Formula  Functional  Remark  Result  experiment
Fd-3m LaNi2(111) on R-3c InF3(0001)  r2SCAN+rVV10 with HSE06 band edges  this method failed a lab check: a barrier's change between two metals on one substrate  n-SBH 0.01 eV; p-SBH 6.43 eV  -
AlP(110) [F4̄3m] with a HoRh(110) [Pm3̄m] overlayer  r2SCAN+rVV10 with HSE06 band edges  this method failed a lab check: a barrier's change between two metals on one substrate; 4f levels left out  n-SBH 0.44 eV; p-SBH 1.82 eV  -
CaMg₂N₂(0001) [P3̄m1] with an Au(111) [Fm3̄m] overlayer  r2SCAN+rVV10 with HSE06 band edges  this method failed a lab check: a barrier's change between two metals on one substrate  n-SBH 2.74 eV; p-SBH 0.57 eV  -
a-HfO₂ on GaAs  r2SCAN with hybrid band edges, after melting in r2SCAN  this method failed its lab check  electron barrier height 2.107 eV; hole barrier height 2.893 eV  the interface of GaAs with HfO2: valence band offset 2 eV (GaAs's edge is the higher); the interface of HfO2 with GaAs: conduction band offset 1.9 eV (in size)